We ran harmonic transition-state theory on optB88-vdW//rev-vdW-DF2 on the reaction CH3C* + O* → CH2C* + OH* on the Ir(111) surface (remark: the same calculation in rev-vdW-DF2 missed its lab check on barriers) and found that its base-10 logarithm of the per-site forward rate constant in s⁻¹ at 200 °C and unit coverages is -4.3, its base-10 logarithm of the per-site forward rate constant in s⁻¹ at 300 °C and unit coverages is -1.4, its base-10 logarithm of the per-site forward rate constant in s⁻¹ at 400 °C and unit coverages is 0.7 and its lg(k_rev/s⁻¹) at 300 °C, site-normalised, unit coverages is 3.4. We ran harmonic transition-state theory on optB88-vdW//rev-vdW-DF2 on surface decomposition of MoF3* to MoF2* + F* on the Si termination of Mo3Si(110) (remark: the same calculation in rev-vdW-DF2 missed its lab check on barriers; further bonds break past the saddle) and found that its log10 of the forward rate coefficient in s⁻¹ at 200 °C is 12.5, its log10 of the forward rate coefficient in s⁻¹ at 300 °C is 12.7, its log10 of the forward rate coefficient in s⁻¹ at 400 °C is 12.8 and its lg(k_rev/s⁻¹) at 300 °C, site-normalised, unit coverages is 10.9. We ran harmonic transition-state theory on r2SCAN+rVV10//rev-vdW-DF2 on the dissociation of adsorbed Ru(CO)3 into adsorbed Ru(CO)2 and CO on the Al-terminated RuAl(100) surface (remark: the same calculation in rev-vdW-DF2 missed its lab check on barriers) and found that its log10 of the forward rate coefficient in s⁻¹ at 200 °C is -6.0, its log10 of the forward rate coefficient in s⁻¹ at 300 °C is -2.8, its log10 of the forward rate coefficient in s⁻¹ at 400 °C is -0.5 and its lg(k_rev/s⁻¹) at 300 °C, site-normalised, unit coverages is 6.5. We ran harmonic transition-state theory on optB88-vdW//rev-vdW-DF2 on bond cleavage in HCHO* yielding HCO* and H* on the Mo/N-terminated (001) facet of β-phase Mo2N (remark: the same calculation in rev-vdW-DF2 missed its lab check on barriers) and found that its log10 of the forward rate coefficient in s⁻¹ at 200 °C is 9.5, its log10 of the forward rate coefficient in s⁻¹ at 300 °C is 10.1, its log10 of the forward rate coefficient in s⁻¹ at 400 °C is 10.6, its lg(k_rev/s⁻¹) at 300 °C, site-normalised, unit coverages is 8.3 and its log10 of the probability of reaction per surface impingement from the gas at 300 °C is 0.0.